formula	space group	theory	remark	result
Ti2Al5Si	I-4m2, #119	r2SCAN	-	V/N 15.1 Å³/atom
Sr2AsBr	R-3m, #166	PBE	-	mass density 4.05 g cm⁻³; E_compound − E_competing phases -53 meV per atom; energy of cohesion 3.49 eV atom⁻¹
NaCoAlH5	P4/nmm, #129	PBE	-	mass density 2.87 g cm⁻³; E_compound − E_competing phases 43 meV per atom; energy of cohesion 2.76 eV atom⁻¹; DOS at E_F 0.02 per eV per atom
K3Cu3MnF12	C2/c, #15	HSE06	-	maximum local moment m_max 3.25 μB; magnetization 0.00 T
NaMn2CrO6	P6_3/mcm, #193	r²SCAN+rVV10	the magnetic order is undecided	maximum local moment m_max 2.47 μB; magnetization 0.00 T; E(lowest non-FM order) − E(FM) -24 meV per magnetic atom
sodium superoxide	Pnnm, #58	r2SCAN	-	theoretical E_gap 0.77 eV
AcBN2	R-3c, #167	r²SCAN+rVV10	-	mass density 7.82 g cm⁻³; E_compound − E_competing phases 43 meV per atom; energy of cohesion 6.44 eV atom⁻¹
EuRuGa2	Cmcm	r2SCAN	-	mass density 8.28 g cm⁻³; energy of cohesion 3.98 eV atom⁻¹; DOS at E_F 0.723 per eV per atom